Calculated properties

DFT-LDA run on Te2AsPCl2 in Pm, no. 6 finished: mixing enthalpy with respect to P3m1 TeAsCl and P3m1 TePCl = 0.905 meV/atom